Calculated properties

Crystal; Symmetry; System; Functional; Remark; Result
amorphous Ga2O3; -; metal with a share of the trapped electrons at an O vacancy (charge 0); HSE06 ΔSCF on r2SCAN geometries; "not checked against measurements; a learned potential made the glass; some sites include a lasting rearrangement of the glass"; "mean Ga 2p core-level binding-energy shift over 33 Ga sites (relative to the Ga mean in the defect-free film) -0.32 eV; lowest Ga 2p binding energy shift among 33 Ga sites with respect to the Ga average in the defect-free film -1.01 eV; Ga 2p chemical shift with respect to the average Ga 2p binding energy in the defect-free film, highest of 33 sites where that atom is gallium 0.23 eV; site-to-site variation (1σ) in the Ga 2p core-level shift across the 33 sites where the atom in question is Ga 0.33 eV; avg. ΔBE(Ga 2p) (22 sites bonded to 3 O, vs. mean Ga BE of the defect-free film) -0.26 eV; avg. ΔBE(Ga 2p) (10 sites bonded to 4 O, vs. mean Ga BE of the defect-free film) -0.42 eV"
amorphous GaZnO_x (Ga/Zn = 5/1); -; "nearest metal to an H on metal at an O vacancy holding one H (charge -1; with two electrons trapped on metals)"; LAK ΔSCF on r2SCAN geometries; "not checked against measurements; a learned potential made the glass; without the cell's charged background, about 0.2 eV higher per unit of positive charge; most sites are probably less stable than at charge +1"; "mean Ga 2p core-level binding-energy shift over 4 Ga sites (relative to the Ga mean in the defect-free film) -0.52 eV; lowest Ga 2p binding energy shift among 4 Ga sites with respect to the Ga average in the defect-free film -0.77 eV; Ga 2p chemical shift with respect to the average Ga 2p binding energy in the defect-free film, highest of 4 sites where that atom is gallium -0.31 eV"
amorphous InGaZnO4; -; "Ga atom (neighbours O at 1.83, 1.84 and 1.92 Å; H at 1.62 Å; nearest metal In at 3.08 Å; 1.62 Å from the defect) at an O vacancy holding one H (charge +1; as H on metal; the missing O was bonded to 2 In and 1 Ga; nearest metals Ga at 1.8 Å, In at 2.2 Å, In at 3.0 Å, Ga at 3.7 Å and Ga at 3.7 Å)"; r2SCAN ΔSCF; "not checked against measurements; a learned potential made the glass; without the cell's charged background, about 0.2 eV higher per unit of positive charge"; gallium 2p core-level binding energy minus its mean value in the film without defects 0.33 eV
amorphous In-Ga-Zn-O (In:Ga:Zn = 1:1:4); -; "Ga atom (neighbours O at 1.82, 1.83 and 1.85 Å; H at 1.68 Å; nearest metal Zn at 2.91 Å; 1.68 Å from the defect) at an O vacancy holding one H (charge +1; as H on metal; the missing O was bonded to 1 Ga and 2 Zn; nearest metals Ga at 1.7 Å, Zn at 1.9 Å, Zn at 2.9 Å, Ga at 3.4 Å and Zn at 3.4 Å)"; HSE06 ΔSCF on r2SCAN geometries; "not checked against measurements; a learned potential made the glass; without the cell's charged background, about 0.2 eV higher per unit of positive charge"; gallium 2p core-level binding energy minus its mean value in the film without defects 0.65 eV
amorphous In-Ga-Zn-O (In:Ga:Zn = 1:2:1); -; "Ga atom (neighbours O at 1.84, 1.86, 1.97 and 2.06 Å; H at 1.66 Å; nearest metal In at 3.20 Å; 1.66 Å from the defect) at an O vacancy holding one H (charge -1; as H on metal; the missing O was bonded to 1 In, 2 Ga and 1 Zn; nearest metals Ga at 1.8 Å, In at 2.0 Å, In at 2.2 Å, Zn at 2.5 Å and In at 3.2 Å)"; HSE06 ΔSCF on r2SCAN geometries; "not checked against measurements; a learned potential made the glass; the structure isn't a minimum in HSE06; metals trap two of the electrons, and in HSE06 such forms are almost never as stable as charge +1; without the cell's charged background, about 0.2 eV higher per unit of positive charge"; gallium 2p core-level binding energy minus its mean value in the film without defects -0.39 eV
amorphous In-Ga-Zn-O (In:Ga:Zn = 2:1:1); -; "Ga atom (with a share of the trapped electrons; neighbours O at 1.88, 1.92 and 1.98 Å; nearest metal In at 2.69 Å; 1.51 Å from the defect) at an O vacancy (charge 0; the missing O was bonded to 1 In, 1 Ga and 1 Zn; nearest metals Ga at 1.5 Å, In at 1.9 Å, Zn at 2.5 Å, Ga at 3.4 Å and Zn at 3.5 Å)"; HSE06 ΔSCF on r2SCAN geometries; "not checked against measurements; a learned potential made the glass"; gallium 2p core-level binding energy minus its mean value in the film without defects -0.43 eV
amorphous In-Ga-Zn-O (In:Ga:Zn = 2:3:1); -; "Ga atom (with a share of the trapped electrons; neighbours O at 1.94, 2.01 and 2.05 Å; nearest metal In at 2.68 Å; 1.8 Å from the defect) at an O vacancy holding one H (charge -1; as H on metal; the missing O was bonded to 1 In and 2 Ga; nearest metals Ga at 1.8 Å, Ga at 1.8 Å, In at 2.1 Å, Ga at 3.6 Å and Ga at 3.6 Å)"; HSE06 ΔSCF on r2SCAN geometries; "not checked against measurements; a learned potential made the glass; it may ionize in a larger cell; metals trap two of the electrons, and in HSE06 such forms are almost never as stable as charge +1; without the cell's charged background, about 0.2 eV higher per unit of positive charge"; gallium 2p core-level binding energy minus its mean value in the film without defects -0.57 eV
wurtzite GaN; P63mc; P on N's site next to P on N's site, charge 0, atom: Ga with 2 N at 1.91 to 1.92 Å and 2 P at 2.20 Å, 2.2 Å from the defect; PBEsol ΔSCF on r2SCAN geometries; such values missed their lab check, which had only other elements; Ga 2p core-level shift (CLS) referenced to the ideal bulk crystal -0.28 eV